Calculated properties

* Al0.25Ga0.75N with Si3N4 films on its polar faces, N dangling bond (backed by two Si) (charge 0; spin moment 1 μB; 3.4 Å into the amorphous Si3N4 from the interface at the N face (000-1) of Al0.25Ga0.75N; nearest its centre are N at 0.0 Å, Si at 1.7 Å and Si at 1.8 Å) in a stack: PBEsol on HSE06 geometries (remark: atoms' shifts narrowly missed their lab check; one small model of the interface) initial-state N 1s binding-energy shift caused by the defect (one atom 0.0 Å from the defect's centre) 0.21 eV, initial-state Si 2p binding-energy shift caused by the defect (one atom 1.7 Å from the defect's centre) -0.15 eV, initial-state Si 2p binding-energy shift caused by the defect (one atom 1.8 Å from the defect's centre) -0.15 eV, initial-state N 1s binding-energy shift caused by the defect (one atom 2.6 Å from the defect's centre, the lower in value of 2 sorts there) -0.06 eV, initial-state N 1s binding-energy shift caused by the defect (one atom 2.6 Å from the defect's centre, the higher in value of 2 sorts there) 0.36 eV, initial-state N 1s binding-energy shift caused by the defect (mean over 2 atoms 2.7 Å from the defect's centre) 0.09 eV
* orthorhombic Hf0.5Zr0.5O2 between TiN(111) electrodes, interstitial O (1.4 Å outside the electrode's outer plane that the polarization points towards; nearest its centre are O at 0.0 Å, Ti at 2.2 Å and Ti at 2.2 Å) in a stack: PBEsol on r2SCAN geometries (remark: atoms' shifts narrowly missed their lab check; one small model of the interface; the stack's own moments are left out) initial-state N 1s binding-energy shift caused by the defect (one atom 3.0 Å from the defect's centre) 0.03 eV, initial-state N 1s binding-energy shift caused by the defect (mean over 2 atoms 3.1 Å from the defect's centre) 0.03 eV, initial-state O 1s binding-energy shift caused by the defect (one atom 3.2 Å from the defect's centre, the lower in value of 2 sorts there) -0.03 eV, initial-state O 1s binding-energy shift caused by the defect (one atom 3.2 Å from the defect's centre, the higher in value of 2 sorts there) 0.04 eV, initial-state O 1s binding-energy shift caused by the defect (one atom 3.3 Å from the defect's centre, the lower in value of 2 sorts there) -0.03 eV, initial-state O 1s binding-energy shift caused by the defect (one atom 3.3 Å from the defect's centre, the higher in value of 2 sorts there) 0.09 eV